{"compound": "monoclinic ZrO2(-111) hydroxylated to 4.5 bridged OH groups/nm²", "system": "Cl atom (in C3H7Cl2Si; bonded to Si, and to Zr of the surface; Cl-Si 2.25 Å, Cl-surface Zr 2.73 Å) of reacted Si(nPr)Cl3 (split into C3H7Cl2Si (on O and Zr) and Cl (on Zr)), surface coverage 0.75 nm⁻²", "method": "HSE06 ΔSCF on r²SCAN+rVV10 geometries", "remark": "its lab check passed, but had no case like this; other products may be lower", "Cl 2p3/2 BE (vs. E_vac of the adsorbate-free surface, one-point calibration to experiment) [eV]": 203.90}
{"compound": "amorphous SiO2 with 4.1 Si-CH3 per nm²", "system": "Cl atom (bonded to Si of the surface) of reacted SiCl4 (split into Cl3Si (on O) and Cl (on Si)), coverage 0.69 per nm²", "method": "r²SCAN ΔSCF on r²SCAN+rVV10 geometries", "remark": "its lab check passed, but had no case like this; one small patch, and a learned potential made the glass; other products may be lower", "Cl 2p3/2 BE (vs. E_vac of the adsorbate-free surface, one-point calibration to experiment) [eV]": 205.20}